r2SCAN gives monoclinic V$_9$MoW in Cm (at 1.5 GPa) a volume per atom of 13.6 Å3/atom.